Calculated properties

| crystal | case | method | remark | result |
|---|---|---|---|---|
| single gas-phase pair of neutral Ga and Rb atoms | collision treated classically, repulsive wall only, lowest state found, as a function of relative translational energy | scalar-relativistic r2SCAN | not checked against measurements | momentum-transfer cross section (at 100 eV) 4.25 Å²; momentum-transfer cross section (at 300 eV) 2.55 Å²; momentum-transfer cross section (at 1000 eV) 1.40 Å²; momentum-transfer cross section (at 3000 eV) 0.734 Å² |
| single gas-phase pair of neutral He and Cr atoms | collision treated classically, repulsive wall only, lowest state found, as a function of relative translational energy | scalar-relativistic r2SCAN | not checked against measurements | momentum-transfer cross section (at 100 eV) 1.23 Å²; momentum-transfer cross section (at 300 eV) 0.571 Å²; momentum-transfer cross section (at 1000 eV) 0.220 Å²; momentum-transfer cross section (at 3000 eV) 0.0722 Å² |
| an isolated pair of neutral Mg and Ca atoms | lowest electronic state found, classical scattering by the repulsive part of the potential, by centre-of-mass energy | scalar-relativistic Hartree-Fock | not checked against measurements | momentum-transfer cross section (at 100 eV) 3.31 Å²; momentum-transfer cross section (at 300 eV) 1.65 Å²; momentum-transfer cross section (at 1000 eV) 0.726 Å²; momentum-transfer cross section (at 3000 eV) 0.306 Å² |
| an isolated pair of neutral Br and Nb atoms | lowest electronic state found, classical scattering by the repulsive part of the potential, by centre-of-mass energy | scalar-relativistic PBE0 | not checked against measurements | momentum-transfer cross section (at 100 eV) 4.77 Å²; momentum-transfer cross section (at 300 eV) 2.96 Å²; momentum-transfer cross section (at 1000 eV) 1.55 Å²; momentum-transfer cross section (at 3000 eV) 0.821 Å² |
| single gas-phase pair of neutral Ni and I atoms | collision treated classically, repulsive wall only, lowest state found, as a function of relative translational energy | scalar-relativistic MP2 | not checked against measurements | momentum-transfer cross section (at 100 eV) 4.28 Å² |
| single gas-phase pair of neutral O and Bi atoms | collision treated classically, repulsive wall only, lowest state found, as a function of relative translational energy | scalar-relativistic PBE0 | not checked against measurements | momentum-transfer cross section (at 100 eV) 3.41 Å²; momentum-transfer cross section (at 300 eV) 2.06 Å²; momentum-transfer cross section (at 1000 eV) 1.05 Å²; momentum-transfer cross section (at 3000 eV) 0.503 Å² |
| single gas-phase pair of neutral Li and Cr atoms | collision treated classically, repulsive wall only, lowest state found, as a function of relative translational energy | scalar-relativistic r2SCAN | not checked against measurements | momentum-transfer cross section (at 100 eV) 1.54 Å²; momentum-transfer cross section (at 300 eV) 0.742 Å²; momentum-transfer cross section (at 1000 eV) 0.297 Å²; momentum-transfer cross section (at 3000 eV) 0.109 Å² |
| single gas-phase pair of neutral Mg and Tc atoms | collision treated classically, repulsive wall only, lowest state found, as a function of relative translational energy | scalar-relativistic ωB97M-V | not checked against measurements | momentum-transfer cross section (at 100 eV) 3.60 Å²; momentum-transfer cross section (at 300 eV) 2.09 Å²; momentum-transfer cross section (at 1000 eV) 1.01 Å²; momentum-transfer cross section (at 3000 eV) 0.481 Å² |